1. AlGaOs (No. 151): HSEsol calculated smallest valence-to-conduction band separation at the same k-point 1.18 eV, calculated E_g^SOC 0.81 eV, volumetric mass density 11.66 g/cc, energy above the convex hull of competing phases 18 meV/atom